## Ag2Nb2O3Se3 (R3), at 4 GPa
SevenNet-0 (machine-learned potential) results
average volume per atom: 16.9 Å3/atom

## ordered GaTe0.5S0.5 (R-3m, No. 166), +1% (10-10) biaxial strain
r²SCAN results
lattice strain Δd/d0 of the (10-10) planes: -0.930 %